DFT results

rhombohedral Sc₄RhPt₂Ag (R-3m) by DFT (r2SCAN) → average volume of scandium atoms by Bader partitioning 10.5 Å3, average volume of rhodium atoms by Bader partitioning 23.4 Å3, average volume of platinum atoms by Bader partitioning 27.7 Å3, average volume of silver atoms by Bader partitioning 22.3 Å3